Computed values

MnAgO₂ (space group C2/m), (010) surface plane, film thickness 8.6 Å | DFT (r2SCAN) (remark: not the ground state) | ionization potential 4.25 eV
AuNa₂RbO₂ (space group Pnnm), (100) surface plane, film thickness 11.2 Å | TASK | ionization potential 2.73 eV